Calculated properties

Compound, Symmetry, System, Functional, Remark, Result
Y-Au-Ag compound YAu₄Ag₂, #139, (001)-plane biaxial strain: +2%, r2SCAN meta-GGA, -, "density of electronic states g(E) within roughly 0.2 eV on either side of the Fermi level 0.462 states/eV per atom; E(ε) − E(0) 7.462 meV atom⁻¹; average in-plane normal stress (+ tensile, − compressive) 3.224 GPa"
lithium nickel antimonide LiNi₄Sb₂, #166, -, r2SCAN meta-GGA, -, density of electronic states g(E) within roughly 0.2 eV on either side of the Fermi level 0.741 states/eV per atom
Mn-Ni-Ga compound MnNi₆Ga, #123, "-2.4% strain along [001], no Poisson relaxation", rMS-RPBEl, -, density of electronic states g(E) within roughly 0.2 eV on either side of the Fermi level 0.593 states/eV per atom; spin polarization around the Fermi energy -21.47 %; highest spin magnetic moment among all atomic sites 3.345 Bohr magnetons
V₂CAs₂, #166, (0001)-plane biaxial strain: +0.75%, r²SCAN+D3(BJ), "doubtful: the average over energy may be far from the value at the Fermi level itself, and can even change the other way", density of electronic states g(E) within roughly 0.2 eV on either side of the Fermi level 0.612 states/eV per atom
Zr4CoNi, I422, -, mBEEF, -, density of electronic states g(E) within roughly 0.2 eV on either side of the Fermi level 1.114 states/eV per atom
Au-Ag compound AuAg₈, #139, -, DFT-LDA, -, density of electronic states g(E) within roughly 0.2 eV on either side of the Fermi level 0.276 states/eV per atom
Pd-Cu compound Pd₄Cu₅, #71, -, HSEsol, -, density of electronic states g(E) within roughly 0.2 eV on either side of the Fermi level 0.244 states/eV per atom
NiPt5Zn4, P4/mmm, -, rVV10, -, density of electronic states g(E) within roughly 0.2 eV on either side of the Fermi level 0.572 states/eV per atom; spin polarization around the Fermi energy -45.67 %; modulus of rigidity (Hill average) 57.88 GPa; Young's modulus E in the Hill approximation 156.2 GPa; elastic constant C11 273.0 GPa; elastic constant C12 101.3 GPa